Simulation summary

Crystal, System, Functional, Remark, Result
two-HF aqueous cleavage of the Si-N bond in the SiO_xN_y model cluster Si(OSiH3)2(NH2)-NHSiH3, "3 further explicit waters, etchant at 1 mol/L, its parts already together, associative path", ωB97M-V/SMD//B3LYP-D4, this method missed its lab check, "ΔE(IM3, adduct) relative to separated reactants -176.4 kJ/mol; electronic energy ΔE of transition state 4 (Si–N bond rupture) referenced to the free reactants -135.0 kJ/mol; electronic energy of the product complex relative to the isolated reactants -148.0 kJ/mol"
the aqueous cleavage of the Si-O bond of Si(CF3)(OH)2-OSiH3 (a cluster model of a low-k film or a silane's monolayer) by water (helped by H3PO4), "3 further explicit waters, etchant at 1 mol/L, associative path", ωB97M-V/SMD//B3LYP-D4, this method missed its lab check, "ΔE(IM3, adduct) relative to separated reactants -31.8 kJ/mol; electronic energy ΔE of transition state 4 (Si–O bond rupture) referenced to the free reactants -26.1 kJ/mol; electronic energy of the product complex relative to the isolated reactants -37.8 kJ/mol"
aqueous Si-Ge scission with F⁻ as the etching species (Si(OH)F2-GeH3 cluster for SiGe), "3 further explicit waters, etchant at 1 mol/L, associative path", ωB97M-V/SMD//B3LYP-D4, this method missed its lab check, "electronic energy of the third intermediate relative to the separated reactants, with the bond broken and a new group on the center -24.6 kJ/mol; Eel(TS4, H transfer) − Eel(separated reactants) -19.0 kJ/mol; electronic energy of the product complex relative to the isolated reactants -177.4 kJ/mol"